formula	space group	functional	lowest ω_opt(Γ) (< 0 if imaginary) [cm⁻¹]
TiTa4Fe5	P4/mmm	GGA-PBEsol	47.73
CuZnHgBSe4	I-4	PET-OMAD-S (machine-learned potential)	41.22